Calculated properties

V3Co (Pm-3n) (+3% uniaxial strain along [110]) was studied in HSE03 (remark: doubtful: the average over energy may be far from the value at the Fermi level itself, and can even change the other way), where its average DOS within approximately ±0.2 eV of the Fermi level equals 0.421 states/eV per atom.

triclinic silver gold cadmium oxide Ag3AuCd2O8 (P-1) (-3.6% equibiaxial strain in (010)) was studied in PBEsol, where its electron band mass equals 1.05 m0.